* protonolysis reaction SiBr2Cl2(g) + HCl(g) → SiBrCl3(g) + HBr(g): CCSD(T)//ωB97X-D3(BJ) (remark: the same calculation in ωB97M-V missed its lab check on activation energies; its basis overbinds saddles with such heavy atoms, so the barrier is probably too low) Δ‡H at 298 K (singlet PES, referenced to separated reactants) 171.9 kJ/mol
* iridium monosilicide (No. 62), MnP prototype, b < a < c setting, pure shear stress on (101) along [010], other strains free to relax: PBEsol (remark: past the first instability in r2SCAN) shear component of the Cauchy stress at an imposed shear strain of 17.5% 11.7 GPa, shear component of the Cauchy stress at an imposed shear strain of 21% 8.16 GPa
* silicon nitride wet-etch step in which water, aided by H3PO4, cleaves the Si–N bond of Si(NH2)2-NH in the ring cluster model Si(NH2)2NH(SiH2NH) in aqueous solution, 3 extra explicit H2O, [etchant] = 1 M, associative pathway: ωB97M-V/C-PCM//B3LYP-D4 (remark: this method missed its lab check) ΔG of the reactant complex vs. separated reactants (25 °C) 5.8 kJ/mol, first transition-state free energy referenced to the reactants at infinite separation (silicon–oxygen bond formation, 25 °C) 17.4 kJ/mol, G(first intermediate, adduct) − G(separated reactants) at 25 °C 18.2 kJ/mol, Gibbs free energy of the second intermediate (adduct) relative to the separated reactants at 25 °C -17.1 kJ/mol, ΔG(TS3, H transfer) vs. separated reactants at 25 °C -13.1 kJ/mol
* amorphous Ti72Si18O10, melt-quenched: r2SCAN on PBEsol geometries (remark: a learned potential made the glass) density of states at the Fermi energy N(EF) 0.86 states/(eV atom)